DFT results

HfO2:(Sc,V) in the polar Pca2₁ phase, on 3.12% and 3.12% of cation sites respectively, stress-free, one quasi-random Hf30ScVO64 cell, single domain, axis 1 the long one and 3 along the polarization as counted from fluorite / r²SCAN (remark: not checked against measurements) / piezoelectric stress coefficient e33: -1.48 C/m² / piezoelectric stress coefficient e31: -2.59 C/m² / piezoelectric stress coefficient e32: -1.73 C/m² / piezoelectric stress coefficient e15: -0.52 C/m² / piezoelectric stress coefficient e24: 0.59 C/m²
Hf0.5Zr0.5O2 (polar orthorhombic, Pca2_1) with Sr on 3.12% of cation sites and O-site vacancies of which 1.56% of O sites are compensating and 1.56% uncompensated, stress-free, one quasi-random Zr16Hf15SrO62 cell, single domain, axis 1 the long one and 3 along the polarization as counted from fluorite / HSE (remark: not checked against measurements) / piezoelectric stress coefficient e33: -0.78 C/m² / piezoelectric stress coefficient e31: -0.88 C/m² / piezoelectric stress coefficient e32: -1.06 C/m² / piezoelectric stress coefficient e15: 0.13 C/m² / piezoelectric stress coefficient e24: 0.71 C/m²
polar o-Hf0.5Zr0.5O2 co-doped with cation-site Ta (12.5%) and anion-site N (6.25%), stress-free, one quasi-random Hf14Zr14Ta4O60N4 cell, single domain, axis 1 the long one and 3 along the polarization as counted from fluorite / r2SCAN+rVV10 (remark: not checked against measurements) / piezoelectric stress coefficient e33: -1.31 C/m² / piezoelectric stress coefficient e31: -1.89 C/m² / piezoelectric stress coefficient e32: -1.69 C/m² / piezoelectric stress coefficient e15: -0.34 C/m² / piezoelectric stress coefficient e24: 0.73 C/m²
polar o-Hf0.5Zr0.5O2 co-doped with cation-site Y (12.5%) and anion-site F (6.25%), stress-free, one quasi-random Hf14Zr14Y4O60F4 cell, single domain, axis 1 the long one and 3 along the polarization as counted from fluorite / r2SCAN+rVV10 (remark: not checked against measurements) / piezoelectric stress coefficient e33: -1.35 C/m² / piezoelectric stress coefficient e31: -1.35 C/m² / piezoelectric stress coefficient e32: -1.39 C/m² / piezoelectric stress coefficient e15: -0.19 C/m² / piezoelectric stress coefficient e24: 0.63 C/m²